Compound  Theory  Remark  Result
dissociation of adsorbed CH<sub>2</sub>C(CH)CH<sub>2</sub> into adsorbed CH<sub>2</sub>C(C)CH<sub>2</sub> and H on Mo(111)  rev-vdW-DF2  this method missed its lab check  forward barrier E<sub>a</sub>,fwd, referenced to the adsorbed reactant 0.34 eV
dissociation of adsorbed CHCOH into adsorbed CCOH and H on Rh(211)  optB88-vdW//rev-vdW-DF2  the same calculation in rev-vdW-DF2 missed its lab check  forward barrier E<sub>a</sub>,fwd, referenced to the adsorbed reactant 0.43 eV; E<sub>TS</sub> relative to the gas-phase reactant -3.23 eV